Computed values

| Compound | Method | Remark | Harmonic-oscillator adsorption free energy at 10 Pa, 200 °C [eV] | Harmonic-oscillator adsorption free energy at 10 Pa, 300 °C [eV] | Harmonic-oscillator adsorption free energy at 10 Pa, 400 °C [eV] |
|---|---|---|---|---|---|
| cyclo[C(CHCH3)CHCHCHCH] adsorbed on Al-terminated Ni2Al3(10-11) | r2SCAN+rVV10//rev-vdW-DF2 | the same calculation in rev-vdW-DF2 missed its lab check on binding energies | -1.68 | -1.39 | -1.10 |
| AlH₂Cl adsorbed on Al/Cu-terminated η2-CuAl(001) (axes b < c < a) | RPBE//rev-vdW-DF2 | the same calculation in rev-vdW-DF2 missed its lab check on binding energies | -0.34 | -0.08 | 0.17 |
| Al(CH₃)₂Cl adsorbate on Rh(100) | RPBE//rev-vdW-DF2 | the same calculation in rev-vdW-DF2 missed its lab check on binding energies; some starts fell apart, so it may be short-lived | 0.57 | 0.85 | 1.13 |
| Ir(CH2CHCHCH2)Cp adsorbed on Ir(100) | r2SCAN+rVV10//rev-vdW-DF2 | the same calculation in rev-vdW-DF2 missed its lab check on binding energies | -0.61 | -0.34 | -0.07 |
| CH3I adsorbed on Al/Cu-terminated θ-CuAl2(101) | optB88-vdW//rev-vdW-DF2 | the same calculation in rev-vdW-DF2 missed its lab check on binding energies | 0.60 | 0.81 | 1.02 |